DFT results

Ta2NbW4Re2 [I4/mmm], (219) surface by DFT (r2SCAN) => work function Φ 4.16 eV
CoOs₂Au₃Al₄(001) surface [P4/nmm], no spin by DFT (r2SCAN) => work function Φ 4.41 eV
Hf₂MoC₃(101̄) surface [C2/m] by DFT (r2SCAN) => work function Φ 3.53 eV
Mo2SiO6 [Pbcn], (310) surface by DFT (r2SCAN) => work function Φ 5.59 eV